{"formula": "cubic ScHfFe4", "sg": "F-43m", "case": "transition: Curie", "xc": "PBE linear response, Monte Carlo", "Curie temperature by linear response [K]": 849}
{"formula": "PbFe2F6", "sg": "Fddd", "xc": "PBE+U", "largest atomic moment [μB]": 3.46, "magnetisation [T]": 0.00, "lead of parallel spins over the best other order [meV per magnetic atom]": -1}
{"formula": "tetragonal manganous ferrite (MnFe2O4)", "sg": "I-4", "xc": "r2SCAN+U", "largest atomic moment [μB]": 4.05, "magnetisation [T]": 0.60, "lead of parallel spins over the best other order [meV per magnetic atom]": -278.8, "expt.": "MnFe2O4 (spinel, Fd-3m): ordered moment = 4.6 μB (powder, for Mn, 4.2 K, mean over tetrahedral A site, about 81% Mn, rest Fe, neutron diffraction), saturation magnetisation = 0.49 T (293 K)"}
{"formula": "K3NbSe4", "sg": "I-43m", "xc": "r2SCAN+rVV10", "volume [Å³/atom]": 31.3}
{"formula": "monoclinic CsHg4Cl5", "sg": "C2/m", "xc": "r2SCAN+rVV10", "formation energy [eV/atom]": -1.04}
{"formula": "triclinic Cr2O3F", "sg": "P1", "xc": "r2SCAN+U", "density [g/cm³]": 4.77, "energy above competing phases [meV/atom]": 29, "states at Fermi level [per eV per atom]": 0.15}
{"formula": "cubic Nb3W", "sg": "Pm-3n", "xc": "PBE", "formation energy [eV/atom]": 0.07}
{"formula": "KPtSi2", "sg": "R-3m", "xc": "r2SCAN+rVV10", "density [g/cm³]": 5.40, "cohesive energy [eV/atom]": 4.51, "states at Fermi level [per eV per atom]": 0.62}
{"formula": "chalcopyrite ZnSiAs2", "sg": "I-42d", "xc": "r2SCAN with spin-orbit coupling", "spin splitting at the conduction edge in r2SCAN [meV]": 0.000, "Rashba coefficient of the conduction edge in r2SCAN [eV Å]": 0.04, "valley splitting of the valence edge in r2SCAN [meV]": 0.000}
{"formula": "monoclinic K2Cr3SbO8", "sg": "P21/c", "xc": "r2SCAN+U", "computed least direct gap [eV]": 2.54}
{"formula": "monoclinic TlAlTi2O6", "sg": "Cm", "xc": "r2SCAN+rVV10", "formation energy [eV/atom]": -2.95}
{"formula": "trigonal Li3ScBi2", "sg": "P-3m1", "xc": "r2SCAN", "shear modulus [GPa]": 31, "Young's modulus [GPa]": 75}
{"formula": "RbAgCuF6", "sg": "C2/c", "xc": "r2SCAN+rVV10", "largest altermagnetic splitting [eV]": 0.14, "mean altermagnetic splitting [eV]": 0.031, "lead of the best altermagnetic order over the best other [meV per magnetic atom]": 7.8}
{"formula": "TlBi2O4Br", "sg": "P4/mmm", "xc": "DD-RSH-CAM with spin-orbit coupling", "computed excess of the least direct gap over the band gap by DD-RSH-CAM [eV]": 0.80}
{"formula": "rhombohedral titanium diphosphate (TiP2O7)", "sg": "R-3", "xc": "r2SCAN+rVV10", "density [g/cm³]": 2.74, "energy above competing phases [meV/atom]": 23, "cohesive energy [eV/atom]": 5.90, "expt.": "TiP2O7 (cubic, Pa-3): density = 3.106 g/cm³ (x-ray data)"}
{"formula": "monoclinic yttrium tribromide (YBr3)", "sg": "C2/m", "xc": "r2SCAN+D4", "volume [Å³/atom]": 35.5}